{"compound": "BaAg₄Sb₂", "space_group": "P4₂/mnm", "method": "r2SCAN meta-GGA", "V/N [A^3/atom]": 24}